{"formula": "the gas-phase ion-pair formation e⁻ + Hf(NH2)(NMe2)3 → Hf(NH2)(NMe2)2⁺ + NMe2⁻ + e⁻", "xc": "r2SCAN-D4//ωB97X-D3(BJ)", "remark": "not checked against measurements", "thermodynamic threshold (T = 0 K) [eV]": 8.86}